Computed values

Zr2MoRh (space group Fm-3m, No. 225), neutral antisite molybdenum on the rhodium sublattice, 32-atom cell, μi = μi(pure element) | DFT (LDA) (remark: doubtful: it includes the strain energy of another functional's geometry) | defect formation energy 1.94 eV
Rh3Al (space group P4/mbm), neutral Al-on-Rh antisite (12-fold site), 32-atom cell, Al-rich | DFT-r2SCAN | defect formation energy -1.57 eV
NbIr8 (space group I4/mmm), neutral Ir vacancy (next to 10 Ir and 2 Nb), 27-atom cell, Nb-rich | MS0 (remark: doubtful: it includes the strain energy of another functional's geometry) | defect formation energy 2.34 eV
PdAu3Cu2In3 (space group P-62m, No. 189), neutral antisite gold on the indium sublattice, 27-atom cell, μi = μi(pure element) | N12 (remark: doubtful: it includes the strain energy of another functional's geometry) | defect formation energy 0.16 eV
Mg3Cu2Zn2P4 (space group P-3m1, No. 164), neutral antisite copper on the zinc sublattice, 33-atom cell, μi = μi(pure element) | DFT-PBEsol | defect formation energy -0.08 eV
LaTeO4F (space group C2/m), neutral Te vacancy, 28-atom cell, from the pure elements | DFT-PBEsol | defect formation energy 5.39 eV
LiAg2SbS4 (space group I-4, No. 82), neutral antisite silver on the antimony sublattice, 32-atom cell, μi = μi(pure element) | DFT-HSE06 (remark: doubtful: it includes the strain energy of another functional's geometry) | defect formation energy 4.82 eV
ordered Hf0.75Zr0.25S0.5Se1.5 (space group P3m1, No. 156), neutral antisite selenium on the sulfur sublattice (site 2 of 2), 36-atom cell, μi = μi(pure element) | vdW-DF3-opt2 (remark: doubtful: it includes the strain energy of another functional's geometry) | defect formation energy 0.57 eV